Formula	Symmetry	Functional	Result
triclinic Pb$_2$SiO$_4$	P-1, triclinic	r²SCAN + spin-orbit coupling	valence-band spin-splitting energy 0.00 meV; k-linear spin-splitting coefficient of the valence band 0.00 eV Å; conduction band spin-splitting energy 0.00 meV; spin-splitting parameter α of the conduction band 0.00 eV Å
monoclinic ICl	P2$_1$/c, monoclinic	r²SCAN + spin-orbit coupling	valence-band spin-splitting energy 0.00 meV; k-linear spin-splitting coefficient of the valence band 0.00 eV Å; conduction band spin-splitting energy 0.00 meV; spin-splitting parameter α of the conduction band 0.00 eV Å
triclinic C$_{12}$H$_{10}$BrCuN$_6$	P-1, triclinic	r²SCAN + spin-orbit coupling	valence-band spin-splitting energy 0.00 meV; k-linear spin-splitting coefficient of the valence band 0.00 eV Å; conduction band spin-splitting energy 0.00 meV; spin-splitting parameter α of the conduction band 0.00 eV Å
hexagonal CsTlY$_2$Se$_4$	P-6m2, hexagonal	r²SCAN + spin-orbit coupling	valence-band spin-splitting energy 0.00 meV; conduction band spin-splitting energy 8 meV; spin-splitting parameter α of the conduction band 0.07 eV Å
tetragonal Rb$_2$PtF$_4$	P4/mmm, tetragonal	r²SCAN + spin-orbit coupling	valence-band spin-splitting energy 0.00 meV; k-linear spin-splitting coefficient of the valence band 0.00 eV Å; conduction band spin-splitting energy 0.00 meV; spin-splitting parameter α of the conduction band 0.00 eV Å
KCdP3O9	P-6c2	r²SCAN + spin-orbit coupling	valence-band spin-splitting energy 0.00 meV; conduction band spin-splitting energy 0.00 meV
C13H20O3	P-1	r²SCAN + spin-orbit coupling	valence-band spin-splitting energy 0.00 meV; k-linear spin-splitting coefficient of the valence band 0.00 eV Å; conduction band spin-splitting energy 0.00 meV; spin-splitting parameter α of the conduction band 0.00 eV Å
monoclinic RbThReN$_4$	P2$_1$/m, monoclinic	r²SCAN + spin-orbit coupling	valence-band spin-splitting energy 0.00 meV; k-linear spin-splitting coefficient of the valence band 0.00 eV Å; conduction band spin-splitting energy 0.00 meV; spin-splitting parameter α of the conduction band 0.00 eV Å
trigonal RbNaTiF$_6$	P312, trigonal	r²SCAN + spin-orbit coupling	valence-band spin-splitting energy 4 meV; conduction band spin-splitting energy 0.00 meV
monoclinic HfZrSeS$_5$	Pm, monoclinic	r²SCAN + spin-orbit coupling	valence-band spin-splitting energy 2 meV; conduction band spin-splitting energy 1 meV; spin-splitting parameter α of the conduction band 0.06 eV Å
RbTl3(SeO4)2	P-3m1	r²SCAN + spin-orbit coupling	valence-band spin-splitting energy 0.00 meV; k-linear spin-splitting coefficient of the valence band 0.00 eV Å; conduction band spin-splitting energy 0.00 meV; spin-splitting parameter α of the conduction band 0.00 eV Å
ScPaS₄	#12	r²SCAN + spin-orbit coupling	valence-band spin-splitting energy 0.00 meV; k-linear spin-splitting coefficient of the valence band 0.00 eV Å; conduction band spin-splitting energy 0.00 meV; spin-splitting parameter α of the conduction band 0.00 eV Å
tetragonal BAsSe$_4$	I-4, tetragonal	r²SCAN + spin-orbit coupling	valence-band spin-splitting energy 28 meV; k-linear spin-splitting coefficient of the valence band 0.39 eV Å; conduction band spin-splitting energy 0.00 meV
hexagonal FrCa(CO$_3$)F	P-62m, hexagonal	r²SCAN + spin-orbit coupling	valence-band spin-splitting energy 0.00 meV; conduction band spin-splitting energy 0.00 meV
C24H24N10O8Zn	P-1	r²SCAN + spin-orbit coupling	valence-band spin-splitting energy 0.00 meV; k-linear spin-splitting coefficient of the valence band 0.00 eV Å; conduction band spin-splitting energy 0.00 meV; spin-splitting parameter α of the conduction band 0.00 eV Å
rhombohedral Rh$_2$(SO$_4$)$_3$	R-3, rhombohedral	r²SCAN + spin-orbit coupling	valence-band spin-splitting energy 0.00 meV; k-linear spin-splitting coefficient of the valence band 0.00 eV Å; conduction band spin-splitting energy 0.00 meV; spin-splitting parameter α of the conduction band 0.00 eV Å
monoclinic C$_{11}$H$_9$ClO$_4$	P2$_1$, monoclinic	r²SCAN + spin-orbit coupling	valence-band spin-splitting energy 0.00 meV; conduction band spin-splitting energy 0.00 meV
orthorhombic CsKAu$_2$Se$_2$	Amm2, orthorhombic	r²SCAN + spin-orbit coupling	valence-band spin-splitting energy 0.00 meV; k-linear spin-splitting coefficient of the valence band 0.07 eV Å; conduction band spin-splitting energy 7 meV
tetragonal CsNaMg$_2$As$_2$	P4mm, tetragonal	r²SCAN + spin-orbit coupling	valence-band spin-splitting energy 0.00 meV; conduction band spin-splitting energy 0.00 meV
tetragonal GaAs	P4$_2$/mnm, tetragonal	r²SCAN + spin-orbit coupling	valence-band spin-splitting energy 0.00 meV; k-linear spin-splitting coefficient of the valence band 0.00 eV Å; conduction band spin-splitting energy 0.00 meV; spin-splitting parameter α of the conduction band 0.00 eV Å
tetragonal K$_2$PtI$_6$	P4/mnc, tetragonal	r²SCAN + spin-orbit coupling	valence-band spin-splitting energy 0.00 meV; k-linear spin-splitting coefficient of the valence band 0.00 eV Å; conduction band spin-splitting energy 0.00 meV; spin-splitting parameter α of the conduction band 0.00 eV Å
monoclinic Be$_2$(BO$_3$)(OH)·H$_2$O	Cc, monoclinic	r²SCAN + spin-orbit coupling	valence-band spin-splitting energy 0.00 meV; conduction band spin-splitting energy 0.00 meV
monoclinic C$_4$H$_{12}$N$_2$O$_{13}$Si$_6$	C2/c, monoclinic	r²SCAN + spin-orbit coupling	valence-band spin-splitting energy 0.00 meV; k-linear spin-splitting coefficient of the valence band 0.00 eV Å; conduction band spin-splitting energy 0.00 meV; spin-splitting parameter α of the conduction band 0.00 eV Å
trigonal MgCdSeS	P3m1, trigonal	r²SCAN + spin-orbit coupling	valence-band spin-splitting energy 0.00 meV; conduction band spin-splitting energy 0.00 meV; spin-splitting parameter α of the conduction band 0.12 eV Å